| formula | symmetry | functional | remark | top optical phonon [cm⁻¹] |
|---|---|---|---|---|
| Ni2CuSn2 | #156 | PET-OMat-S (machine-learned potential) | without LO-TO splitting | 253 |
| CaRh2 | Fd-3m | PBEsol | without LO-TO splitting | 269 |
| MoAu8 | #139 | MACE-MPA-0 (machine-learned potential) | doubtful: it relaxed to a cell whose proportions differ from the given one's by over 8%; without LO-TO splitting | 128 |
| In2SnF6 | #225 | PET-MAD-S 1.6 (machine-learned potential) | without LO-TO splitting | 556 |